With PET-OMAD-S (machine-learned potential), we obtain for A15 V$_3$Sb (space group Pm$\bar{3}$n) a polycrystalline shear modulus in the Voigt-Reuss-Hill approximation of 84.64 GPa, an isotropic Young's modulus in the Voigt–Reuss–Hill (VRH) scheme of 219.1 GPa, an elastic stiffness constant C$_{11}$ of 317.2 GPa, an elastic stiffness constant C$_{12}$ of 107.3 GPa, an elastic stiffness constant C$_{44}$ of 73.28 GPa and a polycrystalline Poisson's ratio ν (Hill average) of 0.294.
With GGA-PBEsol, we obtain for 2H-silicon (under biaxial strain of -1.5% in the (10$\bar{1}$0) plane) a polycrystalline shear modulus in the Voigt-Reuss-Hill approximation of 58.48 GPa, an isotropic Young's modulus in the Voigt–Reuss–Hill (VRH) scheme of 147.4 GPa, a strain-induced change in total energy of 6.168 meV per atom, a ⟨σ$_∥$⟩ (tension positive) of -3.339 GPa, a polycrystalline Poisson's ratio ν (Hill average) of 0.260 and an aggregate compressional wave velocity V$_P$ of 8.695 km s⁻¹. When unstrained Si (Fd-3m) is measured, the shear modulus is 68.9 GPa, the Young's modulus is 160 GPa (300 K, nominal value) and the longitudinal speed of sound is 8.43 km/s (approximate). When unstrained Si (phase not stated) is measured, the Poisson's ratio is 0.22 (single crystal, listed for {111} silicon).
Calculations on pyrite iron disulfide (under an applied pressure of 15 GPa) with GGA-PBEsol yield a polycrystalline shear modulus in the Voigt-Reuss-Hill approximation of 179.3 GPa, an isotropic Young's modulus in the Voigt–Reuss–Hill (VRH) scheme of 434.6 GPa, an elastic stiffness constant C$_{11}$ of 579.5 GPa, an elastic stiffness constant C$_{12}$ of 87.20 GPa and an elastic stiffness constant C$_{44}$ of 144.8 GPa. In the lab, FeS2 (cubic, Pa-3) at ambient pressure shows a C11 of 361 GPa (single crystal). In the lab, FeS2 (pyrite, Pa-3) at ambient pressure shows a shear modulus of 132.5 GPa (isotropic polycrystalline average), a Young's modulus of 299.9 GPa, a C12 of 31 GPa (single crystal, 298 K) and a C44 of 109.4 GPa (single crystal, 298 K).
Calculations on tetragonal ordered Nb$_{0.5}$Ta$_{0.5}$W (space group P4/mmm) with PET-OMAD-S (machine-learned potential) yield a polycrystalline shear modulus in the Voigt-Reuss-Hill approximation of 60.22 GPa, an isotropic Young's modulus in the Voigt–Reuss–Hill (VRH) scheme of 165.8 GPa, an elastic stiffness constant C$_{11}$ of 304.4 GPa, an elastic stiffness constant C$_{12}$ of 183.3 GPa, an elastic stiffness constant C$_{13}$ of 184.2 GPa and an elastic stiffness constant C$_{33}$ of 307.3 GPa.
Calculations on B2 RuTi with PET-OMAD-S (machine-learned potential) yield a polycrystalline shear modulus in the Voigt-Reuss-Hill approximation of 103.1 GPa, an isotropic Young's modulus in the Voigt–Reuss–Hill (VRH) scheme of 265.0 GPa, an elastic stiffness constant C$_{11}$ of 396.4 GPa, an elastic stiffness constant C$_{12}$ of 110.9 GPa, an elastic stiffness constant C$_{44}$ of 82.68 GPa and a polycrystalline Poisson's ratio ν (Hill average) of 0.286.
Calculations on tetragonal W$_2$Ta (space group I4/mmm) with PET-OMAD-S (machine-learned potential) yield a polycrystalline shear modulus in the Voigt-Reuss-Hill approximation of 94.71 GPa, an isotropic Young's modulus in the Voigt–Reuss–Hill (VRH) scheme of 252.4 GPa, an elastic stiffness constant C$_{11}$ of 379.3 GPa, an elastic stiffness constant C$_{12}$ of 192.2 GPa, an elastic stiffness constant C$_{13}$ of 189.0 GPa and an elastic stiffness constant C$_{33}$ of 358.2 GPa.
Calculations on CaAl2Si2-type BaMg2As2 (space group P-3m1) with PET-OMAD-S (machine-learned potential) yield a polycrystalline shear modulus in the Voigt-Reuss-Hill approximation of 32.47 GPa, an isotropic Young's modulus in the Voigt–Reuss–Hill (VRH) scheme of 79.12 GPa, an elastic stiffness constant C$_{11}$ of 88.15 GPa, an elastic stiffness constant C$_{12}$ of 28.97 GPa, an elastic stiffness constant C$_{13}$ of 25.15 GPa and an elastic stiffness constant C$_{33}$ of 86.59 GPa.
Calculations on D022 tantalum trialuminide with PET-OMAD-S (machine-learned potential) yield a polycrystalline shear modulus in the Voigt-Reuss-Hill approximation of 83.94 GPa, an isotropic Young's modulus in the Voigt–Reuss–Hill (VRH) scheme of 205.7 GPa, a maximum phonon frequency at Γ (simulation cell) of 381.0 cm^-1, a polycrystalline Poisson's ratio ν (Hill average) of 0.225, an aggregate compressional wave velocity V$_P$ of 5.824 km s⁻¹ and a transverse acoustic velocity v$_T$ in polycrystalline form of 3.468 km s⁻¹.